a (111)-oriented Ir<sub>2</sub>Si surface (Fm-3m) (12.9 Å thin film) was studied in HSE06 hybrid DFT (remark: doubtful: it includes the strain energy of another functional's geometry), where its surface energy σ equals 2.24 J/m².
Ti replacing Si (Ti<sub>Si</sub>) in Co<sub>3</sub>Si (P6<sub>3</sub>/mmc) (1 in every 6 substituted) was studied in DFT (PBEsol), where its substitution energy equals 0.60 eV.
zircon-type YbAsO<sub>4</sub> was studied in r2SCAN meta-GGA, where its B<sub>0</sub> equals 158 GPa.
Within GAM, Mg4CuIn (C2/c) is found to have a theoretical band gap of 0.00 eV.
Bi replacing Se (Bi<sub>Se</sub>) (next to 4 Zn) in Zn<sub>3</sub>HgSe<sub>2</sub>Te<sub>2</sub> (P3m1) (1 in every 8 substituted) was studied in r2SCAN meta-GGA, where its unit cell dimension a equals 4.241 Å, its lattice parameter c equals 14.22 Å, its mean dopant–neighbour distance over the 4 closest atoms equals 2.639 Å and its volume change per atom equals 1.642 %.
Within DFT (PBEsol), Mn replacing Ir (Mn<sub>Ir</sub>) in CsCl-type AlIr (1 in every 16 substituted) is found to have an electronic density of states near the Fermi level (within about 0.4 eV) of 0.180 states/eV per atom.
Ta replacing Ti (Ta<sub>Ti</sub>) (next to 1 Al, 12 Fe and 3 Ti) in AlFe<sub>8</sub>Ti<sub>3</sub> (P3m1) (1 in every 9 substituted) was studied in DFT (PBEsol), where its substitution energy equals 0.23 eV.
Se substituting for Cl (next to 2 Cd) in K2CdCl4 (C2/m) (1 in 16) was studied in rev-vdW-DF2, where its net spin magnetisation per cell equals 1 μB and its largest atomic spin magnetic moment equals 0.486 μB.
Within HSE06 hybrid DFT, a (101)-oriented Zn<sub>5</sub>Sc<sub>4</sub>Ca surface (P4/mmm) (6.6 Å thin film) is found to have an electronic density of states near the Fermi level (within about 0.2 eV) of 0.635 states/eV per atom.
Fe replacing Pt (Fe<sub>Pt</sub>) in Au<sub>2</sub>Pt (I4/mmm) (1 in every 9 substituted) was studied in mTASK, where its spin polarization ratio near the Fermi energy equals -17.30 % and its largest atomic spin magnetic moment equals 3.822 μB.
Within SOGGA11, Ga replacing Si (Ga<sub>Si</sub>) in wurtz-stannite FeCu<sub>2</sub>SiS<sub>4</sub> (1 in every 4 substituted) is found to have a theoretical gap between the highest occupied and lowest unoccupied levels of 0.000 eV.
Within DFT-LDA, Co substituting for Bi in tetragonal zircon BiVO4 (I41/amd) (25% Co) is found to have a net spin magnetisation per cell of 4 μB and a largest atomic spin magnetic moment of 2.737 μB.
Within LDA+U, the (010) surface of MgCdZnS3 (Imm2) (7.9 Å film) (remark: doubtful: it includes the strain energy of another functional's geometry) is found to have a surface energy σ of 0.60 J/m².
a (010)-oriented Sc<sub>6</sub>O<sub>5</sub> surface (C2/m) (14.1 Å thin film) was studied in DFT (PBEsol), where its surface energy σ equals 1.81 J/m².
BrO4Sb2Yb (#123) was studied in DFT (PBEsol), where its V/N equals 15.4 A^3/atom.
Ru<sub>7</sub>Ti<sub>2</sub>Ta<sub>3</sub> (P-3m1) was studied in DFT (PBEsol), where its formation energy from the elements equals -0.16 eV per atom.
BiZnCu (F-43m) was studied in DFT (PBEsol), where its electronic density of states near the Fermi level (within about 0.4 eV) equals 0.326 states/eV per atom.
Within r²SCAN+SOC, a neutral Pd vacancy in Zr2PdSi2 (Immm) (35-atom cell, from the pure elements) (remark: doubtful: it includes the strain energy of another functional's geometry) is found to have a defect formation enthalpy ΔH<sub>f</sub> of 2.65 eV.
Pb replacing vanadium (Pb<sub>V</sub>) in W<sub>2</sub>VNb (F-43m) (1 in every 8 substituted) was studied in r2SCAN meta-GGA, where its electronic density of states near the Fermi level (within about 0.4 eV) equals 0.757 states/eV per atom.
A neutral Sc interstitial (Sc<sub>i</sub>) in HfSc<sub>14</sub>Mg (P4/mmm) (32-atom simulation cell) was studied in r²SCAN+SOC, where its electronic density of states near the Fermi level (within about 0.4 eV) equals 1.418 states/eV per atom.
Within HSE06 hybrid DFT, the (11-20) surface of Cd3HgS2Se2 (R3m) (6.3 Å film) is found to have a theoretical direct gap E<sub>g</sub>,dir of 2.214 eV.
A (110) film of Nb3Au2 (about 10 Å thick, with Ta for the outermost Nb) was studied in HSE06 hybrid DFT, where its work function Φ equals 4.86 eV.
Within HSE06+D3(BJ), Y<sub>6</sub>Si<sub>2</sub>CI<sub>6</sub> (C2/m) is found to have a theoretical band gap of 0.79 eV.
The (110) surface of TiNb (P4/nmm) (4.6 Å film) was studied in r2SCAN meta-GGA, where its average nearest-neighbour interatomic distance equals 2.605 Å, its slab thickness between the outermost nuclei equals 2.218 Å and its minimum interatomic distance equals 2.593 Å.